V6MoAl (space group Amm2)
functional: r²SCAN
lattice constant a: 4.212 Å
lattice constant b: 6.076 Å
lattice constant c: 8.565 Å

MgCd3Hg2Te6 (space group P3m1), neutral vacant Cd site (Vac(Cd)) (site 1 of 3), cell size N_atoms = 36
functional: HSE
calculated widest gap near the Fermi level: 0.611 eV
calculated gap between filled and empty levels: 0.000 eV
largest spin moment on one atom: 0.000 μB

AgCuAsO4 (space group I-4), neutral Li interstitial, 28-atom cell
functional: r²SCAN
net spin moment of the cell: 3 μB
largest spin moment on one atom: 0.525 μB

SnAu2F8 (space group P-1), two-dimensional (2D) nanosheet, 2 monolayers
functional: HSE06+D3(BJ)
electron affinity: 6.94 eV

NiAu3 (space group P4/mmm), (1 1 0) slab, slab thickness = 6.1 Å
functional: HSE03
remark: doubtful: it includes the strain energy of another functional's geometry
surface energy: 1.20 J/m2

NiBiTe (space group P3m1)
functional: GGA-PBEsol
lowest optical phonon at the zone centre (negative if imaginary): 84.24 cm⁻¹

Mg3Zn3S4Te2 (space group P3m1), neutral Mg vacancy (site 3 of 3), 36-atom cell
functional: r²SCAN
remark: doubtful
calculated widest gap near the Fermi level: 0.826 eV

SrAu2SnSe4 (space group I222), (0 1 0) slab, slab thickness = 11.8 Å
functional: LDA
ionization energy: 5.35 eV

TiIrAl2, (100)-oriented slab, thickness: approx. 8 Å
functional: MVS
density of states within about 0.2 eV of the Fermi level: 0.370 states/eV per atom

Ba2Au6Ge3 (space group P-62m), (10-10) slab, slab thickness = 20.5 Å
functional: r²SCAN
mean distance to the nearest neighbour: 2.690 Å
distance between the film's outermost nuclei: 18.55 Å
shortest distance between two atoms: 2.516 Å

PtAg3 (space group Pm-3m)
functional: optB88-vdW
density of states within about 0.2 eV of the Fermi level: 0.308 states/eV per atom
mean Fermi velocity: 9.269 10⁵ m/s

In2Al4N5As (space group P3m1), neutral vacant In site (Vac(In)) (site 1 of 2), cell size N_atoms = 48
functional: PBEsol+SOC
remark: doubtful: the moment doesn't fit the electron count, so bands are partly filled on this k-mesh
net spin moment of the cell: 1.216 μB
largest spin moment on one atom: 0.272 μB
largest orbital moment on one atom, in size: 0.002 μB

Sr2Pd2In3 (space group C2/m), (0 0 1) slab, slab thickness = 20.9 Å
functional: rMS-RPBEl
density of states within about 0.2 eV of the Fermi level: 0.502 states/eV per atom

Ti4CuAl5 (space group P3m1), neutral vacant Ti site (Vac(Ti)) (site 4 of 4), pure-element reservoirs, 40-atom supercell
functional: r²SCAN
defect formation energy: 2.57 eV

MgCu3Zn2, (10-10)-oriented slab, thickness: approx. 11 Å
functional: vdW-DF2
density of states within about 0.2 eV of the Fermi level: 0.359 states/eV per atom

Hf3Ta2NbC6 (space group P-1), neutral vacant Ta site (Vac(Ta)), pure-element reservoirs, 24-atom supercell
functional: r²SCAN
defect formation energy: 6.72 eV

Mo5Cr3N8 (space group P3m1)
functional: optB88-vdW
density of states within about 0.4 eV of the Fermi level: 0.575 states/eV per atom

Mn2Ge (space group P6_3/mmc), Ni substituting for Ge (Ni(Ge)), 1 out of 12
functional: r2SCAN+rVV10
density of states within about 0.4 eV of the Fermi level: 0.592 states/eV per atom
spin polarisation near the Fermi level: -29.82 %
net spin moment of the cell: 80.75 μB
largest spin moment on one atom: 3.609 μB

strontium dialuminate (space group C2/c), Zr substituting for Al (Zr(Al)) (site 1 of 2), 1 out of 8
functional: HSE
calculated widest gap near the Fermi level: 4.595 eV
calculated gap between filled and empty levels: 1.130 eV
net spin moment of the cell: 1 μB
experimental value: SrAl4O7 (C2/c): optical gap = 5.11 eV (powder, doped with 15% Dy3+, combustion synthesis, UV absorption)

Cs2KNaAu2As2 (space group Pm)
functional: SevenNet-l3i5 (machine-learned potential)
energy of formation: -0.49 eV/atom

AgZnIn (space group P3m1)
functional: BEEF-vdW
density of states within about 0.4 eV of the Fermi level: 0.362 states/eV per atom

TlCdCl3 (space group Imma), Se substituting for Cl (site 2 of 2), 1 in 18
functional: HSE
lattice constant a: 7.330 Å
lattice constant b: 10.33 Å
lattice constant c: 7.437 Å
mean distance from the doped site to its 2 nearest neighbours: 2.697 Å
change in volume per atom: 0.887 %

CoFCl (space group P2_1/m)
functional: HSE
net moment: 1.00 μB/atom

CdZnO2 (space group R3m)
functional: HSE
calculated widest gap near the Fermi level: 1.307 eV
calculated gap between filled and empty levels: 1.307 eV